Simulation summary

formula; space group; system; theory; remark; result
Cu; Fm-3m; cleavage through a sheet of S on Cu sites in the (111) plane, 6.03 S per nm² or 1 per 3 primitive cells of the plane, neutral cell, cut between atomic planes 2.06 Å apart, with S on the relaxed surface after cleaving; r2SCAN; -; "q_Bader(S) -0.68 e; shortest S-Cu interatomic distance 2.227 Å; height h_S above the highest host surface atom 0.76 Å"
cubic ZnS; -; Na_Zn–Na_Zn center, charge 0; r2SCAN; -; "Bader effective charge of an individual S atom at a distance of 2.0 Å from the defect center -0.55 e; average Bader charge of 2 S atoms 2.4 Å from the defect center -1.01 e; Bader effective charge of an individual S atom at a distance of 2.6 Å from the defect center -0.55 e; Bader effective charge of an individual Zn atom at a distance of 3.9 Å from the defect center 0.92 e; average Bader charge of 2 S atoms 4.0 Å from the defect center -1.01 e; average Bader charge of 2 Zn atoms 4.1 Å from the defect center 0.91 e"
cubic CoSi (cobalt silicide); P213, No. 198; S_i center, most stable site, S next to 3 Co and 2 Si, host Si displaced off the lattice sites; r2SCAN; -; "q_Bader(S) -1.32 e; QTAIM atomic basin volume of S 13.5 Å3"
cubic PtAl2 intermetallic; Fm-3m, No. 225; S bound to the Pt vacancy, S next to 8 Al; r2SCAN; -; "q_Bader(S) -1.92 e; QTAIM atomic basin volume of S 28.0 Å3"
tetragonal NbAl3 intermetallic; I4/mmm, No. 139; interstitial S (S_i) diffusion, at the highest saddle for diffusion in three dimensions, S next to 4 Al and 2 Nb, host Al displaced off the lattice sites; r2SCAN; -; "q_Bader(S) -2.02 e; QTAIM atomic basin volume of S 19.6 Å3"
cubic W; Pm-3n, No. 223; interstitial S (S_i) diffusion, at the highest saddle for diffusion in three dimensions, S next to 5 W; r2SCAN; -; "q_Bader(S) -1.23 e; QTAIM atomic basin volume of S 13.2 Å3"
(-111)-oriented monoclinic HfO2 after surface hydroxylation (2.3 × 10¹⁴ terminal and 2.3 × 10¹⁴ bridging OH groups/cm²); -; S atom (bonded to 3 F, and to O of the surface) of intact adsorbed SF4, coverage 0.76 per nm²; r2SCAN on r2SCAN+rVV10 geometries; "partly dissociated, with a bond stretched by over 18%; at best metastable, as a reacted form is lower"; ground-state QTAIM charge of S 2.54 e
Mo2C; Pbcn; S trapped at a vacancy of Mo, S next to 4 Mo and 2 C, host C displaced off the lattice sites; r2SCAN; -; "q_Bader(S) -0.88 e; QTAIM atomic basin volume of S 16.6 Å3"
bare (10-10) facet of hexagonal wurtzite ZnO; -; S atom (bonded to H and C, and to Zn of the surface) of intact adsorbed EtSH, coverage 0.75 per nm²; r2SCAN on r2SCAN+rVV10 geometries; at best metastable, as a reacted form is lower; "ground-state QTAIM charge of S -0.01 e; Bader charge of S with the core hole (hole charge included) -0.03 e; extra electrons in the adsorbate's Bader volumes with the core hole relative to the ground state (overestimate of charge transfer) 0.25"
one sulfur atom introduced into the amorphous Ta36Si14N50 structure; -; in one cell, at the most stable site, with nearby atoms Si 2.13, Ta 2.48, Ta 2.64, Ta 2.67 Å away; r2SCAN; "a most stable site has a host atom moved to another place, and a lower one may have been missed; a learned potential made the glass"; "Bader atomic charge q(S) -1.21 e; estimated partial volume per S atom 16.9 Å3; maximum host-atom displacement d_max (found for nitrogen) 2.31 Å"